| Compound | Symmetry | System | Method | Remark | Result |
|---|---|---|---|---|---|
| bare Mo(110) | - | gain peak (mostly the C-H stretch of CH3 bonded to C) in the infrared difference spectrum (after less before, reacting groups only, field normal to the surface, 20 cm-1 line width) of the step ZnEt2 → ZnEt* + Et*, 1.1 nm² cell | r2SCAN+rVV10 | such values missed their lab check in r2SCAN+rVV10; the product may have lower forms | harmonic vibrational frequency 2348 cm^-1 |
| low-cristobalite SiO2(101) (single-silanol coverage: 4.9 nm⁻²) | - | band of the O-H stretch of OH bonded to Si (one mode per cell) at the reacting site after the step O-MoOCl3* + H2S → O-MoOCl2(SH)* + HCl (earlier: MoOCl4 binds at O-H and loses Cl as HCl), computational cell 1.6 nm² in area | r2SCAN+rVV10 | such values missed their lab check in r2SCAN+rVV10; the product may have lower forms | harmonic vibrational frequency 3804 cm^-1; Morse estimate of the anharmonic vibrational wave number 3617 cm^-1; harmonic frequency of the deuterated isotopologue (D replacing H) 2770 cm^-1 |
| bare Ge(100), with buckled dimers (p(2×2)) | - | band of the Mo-O stretch of O bonded to Ge and Mo (one mode per cell) at the reacting site after the step MoO2Cl2 → MoO2Cl* + Cl*, 1.3 nm² cell | r2SCAN+rVV10 | the product may have lower forms | harmonic vibrational frequency 697 cm^-1 |
| hexagonal La2O3 | - | complex formed by Si at the La position and Y at the La position, charge +1, C1 but nearly Cs symmetry, local vibrational mode: the highest of 4, mainly a stretch of O-Si | HSE06 at r2SCAN's lattice | its lab check passed, but had no case like this | harmonic frequency 887 cm^-1 |
| zinc oxide ZnO | - | complex formed by Al at the Zn position and Na at the Zn position, charge 0, C1 symmetry, local vibrational mode: the 3rd highest of 7 | r2SCAN | its lab check passed, but had no case like this | harmonic frequency 680 cm^-1 |
| rutile GeO2 | P42/mnm | complex formed by Al at the Ge position and an interstitial H atom, charge 0, C1 symmetry, local vibrational mode: the 3rd highest of 4, a bend or wag of H across its bond to O | RPBE at r2SCAN's lattice | may lie within the host's longitudinal optical band | harmonic frequency 886 cm^-1 |
| bare Ir(111) surface | - | band of the skeletal bend at CH bonded to two C and Ir (the 2nd highest in wavenumber of 3 such; 2 modes per cell) at the reacting site before the step C5H5* + H* → CpH (earlier: CpH dissociates at a bond to H), computational cell 1.0 nm² in area | PBEsol | such values missed their lab check in r2SCAN+rVV10 | ω_harm (intensity-weighted mean) 615 cm^-1 |
| amorphous InGaZnO4 surface model (OH coverage = 6.9 nm⁻²) | - | band of the twist of SiH2 bonded to two O (one mode per cell) at the reacting site after the step O-SiH2(NHtBu)* + H2O → O-SiH2(OH)* + tBuNH2 (earlier: SiH2(NHtBu)2 binds at O-H and loses NHtBu as tBuNH2), computational cell 1.2 nm² in area | rev-vdW-DF2 | such values missed their lab check in r2SCAN+rVV10; one small patch, and a learned potential made the glass; the product may have lower forms | harmonic vibrational frequency 748 cm^-1 |
| clean Si0.5Ge0.5(001)-2×1 | - | gain peak (mostly the Si-H stretch of SiH bonded to two Ge and Si) in the infrared difference spectrum (after less before, reacting groups only, field normal to the surface, 20 cm-1 line width) of the step GeH4(g) → GeH3* + H* (at the two atoms of one dimer (bare Si and bare Si)), computational cell 2.5 nm² in area | r2SCAN+rVV10 | the product may have lower forms | harmonic vibrational frequency 2153 cm^-1 |
| clean β-Si3N4(0001) surface | - | band of the rock of CH3 bonded to C (mixed with the rock of CH3 bonded to N; rock of CH2 bonded to C and N; the 2nd highest in wavenumber of 3 such; 3 modes per cell) at the reacting site after the step Hf(NEtMe)4 → Hf(NEtMe)3* + NEtMe*, computational cell 1.5 nm² in area | r2SCAN+rVV10 | such values missed their lab check in r2SCAN+rVV10; the product may have lower forms | ω_harm (intensity-weighted mean) 1111 cm^-1; harmonic frequency of the deuterated isotopologue (D replacing H) 876 cm^-1 |
| adsorbate-free α-Al2O3(0001) | - | band of the Si-O stretch of O bonded to three Al and Si (mixed with the symmetric Al-O stretch of O bonded to three Al and Si; one mode per cell) at the reacting site after the step SiMe3(NMe2) → SiMe3* + NMe2*, computational cell 1.4 nm² in area | r2SCAN+rVV10 | such values missed their lab check in r2SCAN+rVV10; other bonds also changed, which the equation doesn't show; the product may have lower forms; less sure, as it couples to atoms that were held | harmonic vibrational frequency 712 cm^-1; harmonic frequency of the deuterated isotopologue (D replacing H) 706 cm^-1 |
| cubic Y2O3 | Ia-3 | F on O's site next to Si on Y's site, charge -2, C1 symmetry, local vibrational mode: the 2nd highest of 2 found about its light atoms, mainly a stretch of O-Si | RPBE at r2SCAN's lattice | its lab check passed, but had no case like this; the structure may be metastable in r2SCAN; may lie within the host's longitudinal optical band | harmonic frequency 617 cm^-1 |
| OH-functionalized Si(111) surface with one group bonded to each top-layer Si | - | band of the skeletal bend at Mo bonded to Cl and three O (mixed with the torsion of OH bonded to Si; 2 modes per cell) at the reacting site after the step O-H* + MoO2Cl2 → O-MoO2Cl* + HCl, computational cell 1.2 nm² in area | r2SCAN+rVV10 | an idealized termination; the product may have lower forms | ω_harm (intensity-weighted mean) 340 cm^-1 |
| indium phosphide InP | - | complex formed by Se at the P position and an interstitial H atom, charge 0, C3v symmetry, local vibrational mode: the highest of 2 found about its light atoms, mainly a stretch of In-H | HSE06 at r2SCAN's lattice | rough, as the stretch pulls hard on its neighbours | harmonic frequency calculated in the 64-atom host supercell with one k-point 1333 cm^-1 |
| diamond (C) | - | complex formed by a Ge substitutional and an O substitutional, charge -1, C1 symmetry, local vibrational mode: the only one, mainly a stretch of C-O | HSE06 at r2SCAN's lattice | - | harmonic frequency 1501 cm^-1 |
| bare monoclinic HfO2(-111) | - | band of the rock of CH3 bonded to N (the higher in wavenumber of 2 such; one mode per cell) at the reacting site after the step SiMe3(NMe2) → SiMe3* + NMe2*, 1.3 nm² cell | PBEsol | such values missed their lab check in r2SCAN+rVV10; the product may have lower forms | harmonic vibrational frequency 1156 cm^-1 |
| 4H-SiC(0001) surface with each topmost Si atom terminated by one OH group | - | band of the Si-O stretch of OH bonded to Si (the higher in wavenumber of 2 such; one mode per cell) at the reacting site before the step O-H* + Hf(NMe2)4 → O-Hf(NMe2)3* + HNMe2, computational cell 1.0 nm² in area | rev-vdW-DF2 | an idealized termination | harmonic vibrational frequency 875 cm^-1 |
| baddeleyite (O2Zr) | - | complex formed by Mg at the Zr position and Si at the Zr position, charge -2, C1 symmetry, local vibrational mode: the 2nd highest of 3, mainly a stretch of O-Si | RPBE at r2SCAN's lattice | its lab check passed, but had no case like this; the structure may be metastable in r2SCAN | harmonic frequency 878 cm^-1 |
| aluminum nitride AlN | - | complex formed by Ca at the Al position and an interstitial H atom, charge +1, C1 symmetry, local vibrational mode: the 2nd highest of 3, a bend or wag of H across its bond to N | r2SCAN | - | harmonic frequency 1050 cm^-1 |
| bare Cu(111) surface | - | band of the antisymmetric Cu-O stretch of O bonded to three Cu (2 modes per cell) at the reacting site after the step RuO4 → RuO3* + O*, computational cell 0.9 nm² in area | r2SCAN+rVV10 | such values missed their lab check in r2SCAN+rVV10; the product may have lower forms | ω_harm (intensity-weighted mean) 434 cm^-1 |
| Ru(0001) with hcp-site O at one-quarter-monolayer coverage in a (2×2) arrangement | - | gain peak (mostly the antisymmetric C-H stretch of CH3 bonded to Si) in the infrared difference spectrum (after less before, reacting groups only, field normal to the surface, 20 cm-1 line width) of the step SiMe3(NMe2) → SiMe3* + NMe2*, computational cell 1.0 nm² in area | r2SCAN+rVV10 | such values missed their lab check in r2SCAN+rVV10; the product may have lower forms | harmonic vibrational frequency 3089 cm^-1 |
| adsorbate-free rutile SnO2(110) | - | band of the Sn-Cl stretch of Cl bonded to Sn (one mode per cell) at the reacting site after the step HfCl4 → HfCl3* + Cl*, computational cell 1.3 nm² in area | rev-vdW-DF2 | such values missed their lab check in r2SCAN+rVV10; the product may have lower forms; less sure, as it couples to atoms that were held | harmonic vibrational frequency 333 cm^-1 |
| bare W(110) surface | - | band of the antisymmetric deformation of CH3 bonded to N (the higher in wavenumber of 2 such; 2 modes per cell) at the reacting site after the step SiMe3(NMe2) → SiMe3* + NMe2*, computational cell 1.1 nm² in area | PBEsol | such values missed their lab check in r2SCAN+rVV10; the product may have lower forms | ω_harm (intensity-weighted mean) 1407 cm^-1 |
| gallium arsenide GaAs | - | complex formed by N at the As position and the As vacancy, charge +1, C1 symmetry, local vibrational mode: the 2nd highest of 3 | HSE06 at r2SCAN's lattice | the cell may be too small | harmonic frequency calculated in the 64-atom host supercell with one k-point 445 cm^-1 |
| bare Al(111) surface | - | band of the Al-N stretch of N bonded to Al and two C (mixed with the symmetric N-C stretch of CH3 bonded to N; one mode per cell) at the reacting site after the step SiMe3(NMe2) → SiMe3* + NMe2*, computational cell 1.1 nm² in area | PBEsol | such values missed their lab check in r2SCAN+rVV10; the product may have lower forms | harmonic vibrational frequency 559 cm^-1 |
| rhombohedral AlLaO3 | R-3c | complex formed by Ca at the La position and an interstitial H atom, charge 0, C1 symmetry, local vibrational mode: the 2nd highest of 3, a bend or wag of H across its bond to O | RPBE at r2SCAN's lattice | - | harmonic frequency 1071 cm^-1 |